zinc beryllium selenide (ZnBeSe₂) (P3m1) by DFT-r2SCAN => volume 20.0 Å3/atom
iridium platinum zinc silicide (IrPt₆ZnSi₄) (P4̄3m) by OFR2 => formation energy per atom -0.61 eV/atom
GaO₂H₂Cl (C2/c) by derived from HSE06, and from the study of self-trapping (r2SCAN+rVV10, with the carrier's self-interaction removed), with any spin-orbit correction => computed conduction band minimum relative to the small hole polaron level, with any spin-orbit correction to Eg 3.34 eV
Ni3Pt2In2Ga8 (R-3m) by DFT-r2SCAN => formation energy per atom -0.41 eV/atom
intermetallic ZrCu₄Ag (F4̄3m), (311)-oriented surface by DFT-r2SCAN (remark: on the Cu3Ag side of (311), C next to Zr, H to Cu and Zr) => final-state energy for CH₄ dissociation onto adjacent sites (r2SCAN) -0.68 eV
BaCaSi2N4 (Pbcm) by r2SCAN+rVV10 => net magnetization 0.00 μ_B/atom
orthorhombic InS by r2SCAN+rVV10 => computed band gap 1.45 eV; vs observed: band gap 2.07 eV (β, orthorhombic, indirect)
NiCuBi2 (P-3m1), (10-13) surface, no spin by DFT-r2SCAN => WF 4.04 eV
Li7TaO6 (R3) by DFT-HSE06 => computed smallest direct band-gap energy Eg,dir 6.37 eV
Rb5Al13O22 (R3) by r2SCAN+rVV10 => net magnetization 0.00 μ_B/atom
lanthanum molybdenum boride (LaMoB₄) (Pbam) by DFT-r2SCAN => optical dielectric constant calculated with r2SCAN 28.45
Be2Zn3Al5As5Te5 (P2221), (510) surface by DFT-r2SCAN => ionisation energy 5.53 eV
LiVO2 (Cm) by r2SCAN+rVV10 => density 4.47 g/cm3, energy above the convex hull of competing phases 72 meV/atom, energy of cohesion 5.61 eV/atom; vs observed: LiVO2 (R-3m): density 4.4 g/cm³
Mo₂GeB₂ (Pmmn) by DFT-r2SCAN => volume 11.2 Å3/atom
ordered Cu₃Te₁.₅S₀.₅ (R3c) by DFT-HSE06 => computed band gap 0.00 eV
intermetallic Ac₂Al₉ (Cmcm) by DFT-r2SCAN => computed band gap 0.00 eV